DFT results

Task: estimate the r²SCAN result for polar o-ZrO<sub>2</sub> with 12.5% of the cations replaced by Yb and 3.12% of the O sites left vacant as compensation (unstressed, one Zr<sub>28</sub>Yb<sub>4</sub>O<sub>62</sub> special quasi-random structure, single-domain, long axis labelled 1, positive 3 along the polarization relative to the fluorite parent phase) (remark: not checked against measurements; functionals disagree widely).
Answer: e33 piezoelectric coefficient -0.30 C/m2

Task: estimate the LAK + Boltzmann transport result for Ta* on hcp Ru(10-10), one adsorbate per cell (terminated with the top layer 0.78 Å above the second layer, surface cell area 92 Å²) (remark: the same calculation in r2SCAN missed its lab check).
Answer: drift-momentum loss fraction 1 − p on electron scattering (specular = 0) 0.727, thickness-normalized surface resistivity contribution, Δρ·t per surface, thick film, current-direction average 4.91 μΩ cm nm, surface-scattering contribution to the resistivity–thickness product per surface, thick-film limit, current along [1-210] 6.28 μΩ cm nm, surface-scattering contribution to the resistivity–thickness product per surface, thick-film limit, current along [0001] 3.54 μΩ cm nm, diffuse scattering cross section per defect 25.0 Å² and surface-defect resistivity increase times thickness, referred to the clean surface, per 1 nm⁻² of defects 1.69 μΩ cm nm